formula	space group	functional	mean formation energy of a set of vacancies [eV]
AlMnMo2Ti2Si2	I4/m, No. 87	DFT-r2SCAN	2.34
ZrGeSb	P4/nmm, No. 129	DFT-r2SCAN	2.33
Al3IrNb2	P63/mmc, No. 194	DFT-r2SCAN	2.66
V4Zr4Ge3Si	Pm, No. 6	DFT-r2SCAN	2.75
CaFeCoSi2	I-4m2	DFT-r2SCAN	1.95
scandium monogermanide (ScGe)	Cmcm, No. 63	DFT-r2SCAN	1.78
Y3CaGe3	R3c, No. 161	DFT-r2SCAN	1.76
Co2ZrSi2	I4/mmm, No. 139	DFT-r2SCAN	2.23
Tc4Ti2Sc	R-3m, No. 166	DFT-r2SCAN	2.34
Ti2Si	I4/mcm, No. 140	DFT-r2SCAN	3.18
Ni2Si	Pnma	DFT-r2SCAN	0.93
Al2Ru3Si	Cmmm, No. 65	DFT-r2SCAN	2.21
Be4Zr3Si2	P-3m1, No. 164	DFT-r2SCAN	2.40
Ta3Hf2Si4	Pnma, No. 62	DFT-r2SCAN	1.71
Be4Cu2La2Ca	Cmmm, No. 65	DFT-r2SCAN	1.30
Co3ZrHfScSi3	Pna21, No. 33	DFT-r2SCAN	2.33